First-principles data

With mBJ, we obtain for ordered inverse spinel Mg2TiO4 a calculated largest spacing between adjacent energy levels near the Fermi level of 4.663 eV and a calculated gap between the highest occupied and lowest unoccupied levels of 4.663 eV.
Calculations on the (11-20) surface of Y2CS (P63/mmc) (7.3 Å film) with PBEsol yield an E_vac − E_VBM of 3.2 eV.
With HSE06, we obtain for a neutral H interstitial defect (H_i) in MgNbPt2 (P4/mmm) (32-atom cell, from the pure elements) (remark: doubtful: it includes the strain energy of another functional's geometry) a formation energy of 0.2 eV.
With r2SCAN, we obtain for a neutral In antisite on the Au site (In_Au) (site 1 of 5) in Au12CuIn3 (P4/mmm) (32-atom cell) a mean outward NN displacement Δr around the defect of 0.009 Å and a largest atomic shift in the host crystal of 0.059 Å.
Calculations on MoN (Cmcm) with HSE06 yield a calculated E_g of 0.0 eV. As measured, MoN (hexagonal, ordered, P63mc) has a band gap of 0 eV (a metal, no gap).
With r2SCAN, we obtain for Mn2CoO6 (C2/m) (remark: not the ground state; doubtful: it includes the strain energy of another functional's geometry) a ΔE_f of -1.6 eV/atom.
With MN12-L, we obtain for Y on the Sr site (Y_Sr) in Sr2OsO6 (P-3) (1 in 6) a calculated largest spacing between adjacent energy levels near the Fermi level of 1.410 eV and a calculated gap between the highest occupied and lowest unoccupied levels of 0.000 eV.
Calculations on the (110) surface plane of Mg3Sc4Rh (P4/mmm) (6.9 Å film) with HSE06 yield a near-Fermi-level density of states (DOS, window half-width ≈ 0.2 eV) of 0.619 states/eV per atom.